Within r²SCAN+rVV10, In$_2$SiSe$_4$ (space group I222, orthorhombic) is found to have an incompressibility of 22 GPa. Zn$_4$In$_3$Ga$_3$As$_6$Te$_4$ (space group Pc, monoclinic) was studied in r²SCAN+rVV10, where its atomic volume equals 26.3 A^3/atom. Within r²SCAN with independent particles and HSE06's gap, at long wavelengths, LaYO3 (space group R-3) (gap: HSE06, wavelength: 589, thickness: 500) is found to have a static refractive index in the independent-particle approximation of 1.92 and a long-wavelength birefringence in the independent-particle approximation of 0.000. a (0001)-oriented LaBi$_3$O$_9$ surface (space group P$\bar{3}$1m, trigonal) was studied in HSE06, as a correction to r²SCAN+rVV10, where its HSE06 ionisation potential (IP) equals 10.04 eV and its electron affinity χ of the lowest-energy surface calculated with HSE06 equals 8.22 eV. a (40$\bar{1}$)-oriented CuGa$_3$O$_6$ surface (space group Cm, monoclinic) was studied in r²SCAN+U (remark: may be polar), where its surface energy σ equals 1.07 J/m^2. a (100)-oriented KNaB$_2$Te$_2$O$_{10}$ surface (space group Pna2$_1$, orthorhombic) was studied in DFT-r2SCAN, where its surface energy σ equals 0.84 J/m^2. Cs$_3$TlCl$_4$ (space group P4/mmm, tetragonal) was studied in r²SCAN+rVV10, where its shear modulus G equals 13 GPa and its elastic modulus (E) equals 33 GPa. Within r²SCAN+U+rVV10, MoB$_2$O$_6$ (space group P2$_1$, monoclinic) is found to have a crystal density of 3.31 g cm⁻³ and an energy above the lowest-energy combination of other phases of 86 meV atom⁻¹. Within DFT-r2SCAN, a (110)-oriented YHfN$_2$ surface (space group P4/mmm, tetragonal) is found to have a vacuum work function of 1.59 eV. Within rev-vdW-DF2, Zn$_8$Sb$_{15}$IF$_{64}$ (space group Cm, monoclinic) is found to have an atomic volume of 14.9 A^3/atom. Within HSE06+D3, CuAu3Sb4P8F48 (space group P1) is found to have a computed band gap E$_g$ of 4.79 eV. CsSe$_3$S$_3$ (space group P1, triclinic) was studied in DFT-HSE06, where its computed E$_g$ (direct) equals 2.20 eV.